DFT-PBE gives Al1 Ni3 Zn2 (P4/mmm, no. 123) (ε_[110] = +1.2%, uniaxial) a density of states within about 0.2 eV of the Fermi energy of 0.521 states/eV per atom, an E_strained − E_unstrained of 0.685 meV per atom and a uniaxial stress (+ tensile, − compressive) of 0.651 GPa.
DFT-PBE gives Ge1 Sn1 (C2/m, no. 12) (+4.5% equibiaxial strain in (010)) a density of states within about 0.2 eV of the Fermi energy of 0.483 states/eV per atom, an E_strained − E_unstrained of 16.06 meV per atom and a direction-averaged in-plane stress σip (positive for tension) of -0.034 GPa.
WC gives Co1 Ni1 Se2 (P-3m1, no. 164) (+1% equibiaxial strain in (0001)) a density of states within about 0.2 eV of the Fermi energy of 0.841 states/eV per atom and an avg. Fermi velocity vF of 3.324 10⁵ m/s.
SCAN predicts that GeSi4C5 (R3m) has a density of states within about 0.2 eV of the Fermi energy of 0.173 states/eV per atom.
DFT-r2SCAN gives Co1 Se1 (P6_3/mmc, no. 194) (P = 4 GPa) a density of states within about 0.2 eV of the Fermi energy of 0.742 states/eV per atom and an avg. Fermi velocity vF of 2.999 10⁵ m/s.
DFT-r2SCAN gives Ag1 Cu1 Ni1 Sn1 (F-43m, no. 216) a density of states within about 0.2 eV of the Fermi energy of 0.374 states/eV per atom and an avg. Fermi velocity vF of 8.914 10⁵ m/s.
DFT (LDA) gives hexagonal close-packed Os (biaxially strained by +3% in the (11-20) plane, cell otherwise fixed) a density of states within about 0.2 eV of the Fermi energy of 0.646 states/eV per atom, an avg. Fermi velocity vF of 7.513 10⁵ m/s, an E_strained − E_unstrained of 79.21 meV per atom and a direction-averaged in-plane stress σip (positive for tension) of 28.37 GPa.
DFT-PBE gives C1 Mo1 N1 Ti1 (P3m1, no. 156) (ε_[0001] = +0.5%, uniaxial) a density of states within about 0.2 eV of the Fermi energy of 0.896 states/eV per atom, an avg. Fermi velocity vF of 2.576 10⁵ m/s, an E_strained − E_unstrained of 0.349 meV per atom and a uniaxial stress (+ tensile, − compressive) of 1.921 GPa.